Compound & Space group & Functional & Result \\
\hline
PaBeKS$_4$ & P2$_1$/m & DFT (r2SCAN) & hole mass (along b) 0.23 m_e; hole mass (along a) 1.1 m_e; hole mass (normal to the ab plane) 9.7 m_e \\
CaAgBiS3 & P21/m & DFT (r2SCAN) & electrons per atom (filled shells, Ag 4d) 9.8; band centre from the valence band top (filled shells, Ag 4d) -3.80 eV; electrons per atom (filled shells, Bi 6s) 2.0; band centre from the valence band top (filled shells, Bi 6s) -10.40 eV; electrons per atom (filled shells, Bi 6p) 2.2; electrons per atom (filled shells, S 3p) 5.0 \\
AgAu4 & Immm & DFT (r2SCAN) & permittivity at 633 nm (ε1) -12; permittivity at 633 nm (ε2) 1.8 \\
CoTaB & Pnma & DFT (r2SCAN) & cohesive energy with spin-orbit coupling 6.69 eV/atom \\
La2CoPtO6 & P21/c & r²SCAN+U & electron density of states mass 4.3 m_e; effective density of conduction states at 300 K 2.3e+20 per cm³; distance to the next conduction band of its spin 0.00 eV; hole mass 2.3 m_e; hole density of states mass 2.3 m_e; effective density of valence states at 300 K 8.8e+19 per cm³ \\
aluminium diboride & P6/mmm & DFT (r2SCAN) & resistivity times mean free path along worst axis 11.2 ×10⁻¹⁶ Ω m² \\
Sn$_3$AgTe$_4$ & P2/c & r²SCAN+rVV10 & mean Bader charge (Ag) 0.23 e; mean Bader charge (Sn) 0.69 e; mean Bader charge (Te) -0.57 e \\
beta-rhenium(IV) chloride & P2/c & r²SCAN+rVV10 & elastic constant (C46) 1.1 GPa \\